DFT results

gaseous HOBr, name: hypobromous acid / r²SCAN-D4//ωB97X-D3(BJ) (remark: not checked against measurements) / vertical IP 10.46 eV / adiabatic IP 10.37 eV / electron affinity (vertical) 0.37 eV / EA_ad (anion is a loosely bound fragment complex) 2.01 eV / VDE (anion optimizes to a loose complex of fragments) 4.02 eV
gaseous HfCpF3, name: (cyclopentadienyl)trifluorohafnium / PBE0-D3(BJ)//ωB97X-D3(BJ) (remark: not checked against measurements) / vertical IP 9.80 eV / adiabatic IP 9.27 eV